compound & space group & method & volume [Å³ per atom] \\
\hline
ZnCd2Se3 & P3m1 & PBEsol & 26.1 \\